Crystal  Space group  System  Functional  Result
kesterite Ag2ZnSnTe4  -  neutral missing Zn atom (V_Zn), Zn-rich  DFT-r2SCAN  defect formation energy 1.8 eV
Mg2Te3O8  C2/c, #15  -  HSE06+D3  theoretical bandgap energy 4.7 eV
Zr2SnC MAX phase  P6_3/mmc, #194  (0001)-oriented surface  DFT-r2SCAN  r2SCAN E_ad(CO) -3.18 eV
V7O13  P-1  -  r2SCAN+U  crystal density 4.66 g/cm3; energy relative to competing phases 4 meV/atom; DOS at E_F 0.08 per eV per atom